* Ga24MoB7N32 (P1): r2SCAN meta-GGA heat of formation -0.57 eV atom⁻¹
* V4W3Al (R3m): r2SCAN meta-GGA heat of formation -0.12 eV atom⁻¹
* rubidium hexafluoroantimonate (RbSbF6) (R-3): r2SCAN+rVV10 heat of formation -2.83 eV atom⁻¹
* Sr16Ge15NbO48 (Fm-3m): r2SCANh heat of formation -2.50 eV atom⁻¹
* GeSbSe3 (P-31m): HSE06+D3 heat of formation -0.26 eV atom⁻¹
* Th2Ru12As7 (P-6): r2SCAN meta-GGA heat of formation -0.50 eV atom⁻¹
* La2Cu2In (P4/mbm): DFT (PBEsol) heat of formation -0.32 eV atom⁻¹
* FeSn4 (P4/mmm), non-spin-polarized: r2SCAN meta-GGA heat of formation 0.22 eV atom⁻¹
* V5Ge3 (I4/mcm), no spin: r2SCAN meta-GGA heat of formation -0.41 eV atom⁻¹ [observed: V5Ge3 (tetragonal, I4/mcm): formation enthalpy = -331.8 kJ/mol (298 K)]
* monoclinic Nb6C5: r2SCAN meta-GGA heat of formation -0.65 eV atom⁻¹
* NbTe5 (Cmcm): r2SCAN+rVV10 heat of formation -0.26 eV atom⁻¹
* ordered Hg0.5Cd0.5SnSb2 (I-4): r2SCAN+rVV10 heat of formation -0.01 eV atom⁻¹
* ZrNbPd6 (P4/mmm): r2SCAN meta-GGA heat of formation -0.55 eV atom⁻¹
* InAsS4 (I-4): r2SCAN+rVV10 heat of formation -0.31 eV atom⁻¹
* BaIn (Cmcm): r2SCAN meta-GGA heat of formation -0.58 eV atom⁻¹
* LiBeAs (P4/nmm): r2SCAN meta-GGA heat of formation -0.58 eV atom⁻¹
* Bi8TaSb7O32 (P-1): r2SCAN meta-GGA heat of formation -1.62 eV atom⁻¹
* MnNbSe5 (P2_1/m): r2SCAN+rVV10 heat of formation -0.74 eV atom⁻¹
* GeSi2As3 (C2/m): optB86b-vdW heat of formation -0.06 eV atom⁻¹
* TiNbCu2 (P4/nmm): r2SCAN meta-GGA heat of formation -0.01 eV atom⁻¹
* Zr7Ta9C16 (P-1): r2SCAN meta-GGA heat of formation -0.87 eV atom⁻¹
* Cd16FeSi15N32 (P1): r2SCAN meta-GGA heat of formation -0.66 eV atom⁻¹
* cubic lead hafnium oxide: r2SCAN meta-GGA heat of formation -2.72 eV atom⁻¹
* Fe2Be3B (R-3m): r2SCAN meta-GGA heat of formation -0.23 eV atom⁻¹
* Ti4C3Bi (R-3m): r2SCAN meta-GGA heat of formation -0.78 eV atom⁻¹
* Sr16Sc7ZrW8O48 (P1): r2SCAN+U heat of formation -3.18 eV atom⁻¹
* Y16Si48N (P4mm), non-spin-polarized: r2SCAN meta-GGA heat of formation -0.30 eV atom⁻¹
* Sc5W2C7 (C2/m): r2SCAN+rVV10 heat of formation -0.55 eV atom⁻¹
* Ba2NiUO6 (Fm-3m): r2SCAN+U heat of formation -2.94 eV atom⁻¹
* Sr17Cu18AuP18 (C2): r2SCAN meta-GGA heat of formation -0.90 eV atom⁻¹
* CsCr3O8 (Pnma): r2SCAN+U heat of formation -1.96 eV atom⁻¹
* Pb2Ti3O8 (C2/m): r2SCAN+U heat of formation -2.71 eV atom⁻¹